DFT results

With harmonic transition-state theory on optB88-vdW//rev-vdW-DF2, we obtain for the reaction Ni(Me-amd)2* → Ni(CH3NC(CH3)NCH2)(Me-amd)* + H* on Al/Ni-terminated NiAl(110) (Me-amd: N,N'-dimethylacetamidinate) (remark: the same calculation in rev-vdW-DF2 missed its lab check on barriers) a log10 of the forward rate constant in s⁻¹ (200 °C) of 0.3, a log10 of the forward rate constant in s⁻¹ (300 °C) of 2.3, a log10 of the forward rate constant in s⁻¹ (400 °C) of 3.8, a log10 of the backward rate constant in s⁻¹ (300 °C, per site at unit coverages) of 6.4 and a log10 of the reaction probability per collision from the gas (300 °C) of 0.0.

With harmonic transition-state theory on optB88-vdW//rev-vdW-DF2, we obtain for the reaction TiI4* + Si* → TiI3* + SiI* on Si-terminated TiSi(210) (axes b < c < a) (remark: the same calculation in rev-vdW-DF2 missed its lab check on barriers) a log10 of the forward rate constant in s⁻¹ (200 °C, per site at unit coverages) of 9.9, a log10 of the forward rate constant in s⁻¹ (300 °C, per site at unit coverages) of 10.3, a log10 of the forward rate constant in s⁻¹ (400 °C, per site at unit coverages) of 10.6 and a log10 of the backward rate constant in s⁻¹ (300 °C, per site at unit coverages) of 10.2.

With harmonic transition-state theory on RPBE//rev-vdW-DF2, we obtain for SiClF₃* → SiF₃* + Cl* on the Si-terminated tetragonal MoSi₂(112) surface (remark: the reactant is unbound in this method, so this means little) a log10 of the forward rate constant in s⁻¹ (200 °C) of 3.7, a log10 of the forward rate constant in s⁻¹ (300 °C) of 5.2 and a log10 of the forward rate constant in s⁻¹ (400 °C) of 6.2.

With harmonic transition-state theory on r²SCAN+rVV10//rev-vdW-DF2, we obtain for the formation of SiCl* and an adsorbed chlorine atom from SiCl₂* on silicon-terminated C49-type TiSi₂(021) (Miller indices for a < c < b) (remark: the same calculation in rev-vdW-DF2 missed its lab check on barriers) a log10 of the forward rate constant in s⁻¹ (200 °C) of 6.2, a log10 of the forward rate constant in s⁻¹ (300 °C) of 7.3, a log10 of the forward rate constant in s⁻¹ (400 °C) of 8.0, a log10 of the backward rate constant in s⁻¹ (300 °C, per site at unit coverages) of 1.0 and a log10 of the reaction probability per collision from the gas (300 °C) of 0.0.

Calculations on the reaction CHCHCHCHC* + O* → CCHCHCHC* + OH* on the Ru(10-15) surface with harmonic transition-state theory on r²SCAN+rVV10//rev-vdW-DF2 (remark: the same calculation in rev-vdW-DF2 missed its lab check on barriers) yield a log10 of the forward rate constant in s⁻¹ (200 °C, per site at unit coverages) of -3.2, a log10 of the forward rate constant in s⁻¹ (300 °C, per site at unit coverages) of -0.3, a log10 of the forward rate constant in s⁻¹ (400 °C, per site at unit coverages) of 1.6 and a log10 of the backward rate constant in s⁻¹ (300 °C, per site at unit coverages) of -3.2.

Calculations on the reaction C2H5* → C2H4* + H* on Al-terminated θ-CuAl2(001) precovered with 4.1 C2H5 per nm² (surface cell area 1.46 nm²) with harmonic transition-state theory on RPBE//rev-vdW-DF2 (remark: the surface itself rearranges) yield a log10 of the forward rate constant in s⁻¹ (200 °C) of -1.4, a log10 of the forward rate constant in s⁻¹ (300 °C) of 1.2, a log10 of the forward rate constant in s⁻¹ (400 °C) of 2.9 and a log10 of the backward rate constant in s⁻¹ (300 °C, per site at unit coverages) of 4.1.

Calculations on the conversion of adsorbed Hf(NH₂)Br to adsorbed Hf(HBr)(NH) on the Hf/N-terminated HfN(100) surface with harmonic transition-state theory on rev-vdW-DF2 (remark: this method missed its lab check on barriers; the program warned about an electronic state; probably too high; only an estimate, as no saddle converged) yield a log10 of the forward rate constant in s⁻¹ (200 °C) of -16.1, a log10 of the forward rate constant in s⁻¹ (300 °C) of -10.7 and a log10 of the forward rate constant in s⁻¹ (400 °C) of -6.8.

With harmonic transition-state theory on rev-vdW-DF2, we obtain for the reaction SiI* → I* + Si* on Mo(110) (remark: this method missed its lab check on barriers; the saddle is mainly another motion than the bond's breaking) a log10 of the forward rate constant in s⁻¹ (200 °C) of 10.8, a log10 of the forward rate constant in s⁻¹ (300 °C) of 11.0, a log10 of the forward rate constant in s⁻¹ (400 °C) of 11.2 and a log10 of the backward rate constant in s⁻¹ (300 °C, per site at unit coverages) of -0.2.

Calculations on ZnF* + * → Zn* + F* on Rh(111), with * a surface site with harmonic transition-state theory on RPBE//rev-vdW-DF2 yield a log10 of the forward rate constant in s⁻¹ (200 °C) of 2.1, a log10 of the forward rate constant in s⁻¹ (300 °C) of 3.9, a log10 of the forward rate constant in s⁻¹ (400 °C) of 5.1 and a log10 of the backward rate constant in s⁻¹ (300 °C, per site at unit coverages) of 12.6.

Calculations on the reaction Cu(dmap)2* + O* → Cu(CH3N(CH3)CH2C(CH3)O)(dmap)* + OH* on Cu(111) (dmap: 1-dimethylamino-2-propoxide) with harmonic transition-state theory on optB88-vdW//rev-vdW-DF2 (remark: the same calculation in rev-vdW-DF2 missed its lab check on barriers) yield a log10 of the forward rate constant in s⁻¹ (200 °C, per site at unit coverages) of 5.9, a log10 of the forward rate constant in s⁻¹ (300 °C, per site at unit coverages) of 7.2, a log10 of the forward rate constant in s⁻¹ (400 °C, per site at unit coverages) of 8.2 and a log10 of the backward rate constant in s⁻¹ (300 °C, per site at unit coverages) of 2.0.

With harmonic transition-state theory on r²SCAN+rVV10//rev-vdW-DF2, we obtain for the reaction CH2OH* → CHOH* + H* on Al/Sc-terminated Al3Sc(111) (remark: the same calculation in rev-vdW-DF2 missed its lab check on barriers) a log10 of the forward rate constant in s⁻¹ (200 °C) of 1.0, a log10 of the forward rate constant in s⁻¹ (300 °C) of 3.1, a log10 of the forward rate constant in s⁻¹ (400 °C) of 4.6 and a log10 of the backward rate constant in s⁻¹ (300 °C, per site at unit coverages) of 0.9.

Calculations on the elementary reaction Ir(acac)3(ads) + O(ads) → Ir(CH₃C(O)CC(CH₃)O)(acac)2(ads) + OH(ads) on the Ir(111) surface (acac: acetylacetonate) with harmonic transition-state theory on rev-vdW-DF2 (remark: this method missed its lab check on barriers; the barrier may be far too high, as the path may not begin at the reactant's lowest pose) yield a log10 of the forward rate constant in s⁻¹ (200 °C, per site at unit coverages) of -0.5, a log10 of the forward rate constant in s⁻¹ (300 °C, per site at unit coverages) of 2.1, a log10 of the forward rate constant in s⁻¹ (400 °C, per site at unit coverages) of 3.8 and a log10 of the backward rate constant in s⁻¹ (300 °C, per site at unit coverages) of -3.9.

Calculations on the surface step AlH₂(N(CH₃)₃)* → AlH(N(CH₃)₃)* + H* on the Al-terminated Al₃Ta(110) surface with harmonic transition-state theory on optB88-vdW//rev-vdW-DF2 (remark: the same calculation in rev-vdW-DF2 missed its lab check on barriers; the saddle is mainly another motion than the bond's breaking) yield a log10 of the forward rate constant in s⁻¹ (200 °C) of 6.8, a log10 of the forward rate constant in s⁻¹ (300 °C) of 8.0 and a log10 of the forward rate constant in s⁻¹ (400 °C) of 8.9.

Calculations on the rearrangement of adsorbed Ta(NH)Cl₅ to adsorbed Ta(HCl)NCl₄ on the N-terminated (10-11) surface of ε-TaN with harmonic transition-state theory on RPBE//rev-vdW-DF2 (remark: the path may rise further; only an estimate, as no saddle converged) yield a log10 of the forward rate constant in s⁻¹ (200 °C) of 6.9, a log10 of the forward rate constant in s⁻¹ (300 °C) of 8.0, a log10 of the forward rate constant in s⁻¹ (400 °C) of 8.8 and a log10 of the backward rate constant in s⁻¹ (300 °C) of 10.4.

Calculations on CH₂N* → CH₂* + N* on the Si-terminated TaSi₂(10-12) surface with harmonic transition-state theory on optB88-vdW//rev-vdW-DF2 (remark: the same calculation in rev-vdW-DF2 missed its lab check on barriers; the surface itself rearranges) yield a log10 of the forward rate constant in s⁻¹ (200 °C) of 4.3, a log10 of the forward rate constant in s⁻¹ (300 °C) of 5.8, a log10 of the forward rate constant in s⁻¹ (400 °C) of 6.9 and a log10 of the backward rate constant in s⁻¹ (300 °C, per site at unit coverages) of 0.0.

With harmonic transition-state theory on optB88-vdW//rev-vdW-DF2, we obtain for the reaction SiH2N(CH3)2* → SiHN(CH3)2* + H* on Si-terminated PtSi(011) (axes b < a < c) (remark: the same calculation in rev-vdW-DF2 missed its lab check on barriers) a log10 of the forward rate constant in s⁻¹ (200 °C) of 3.0, a log10 of the forward rate constant in s⁻¹ (300 °C) of 4.8, a log10 of the forward rate constant in s⁻¹ (400 °C) of 6.0 and a log10 of the backward rate constant in s⁻¹ (300 °C, per site at unit coverages) of 2.5.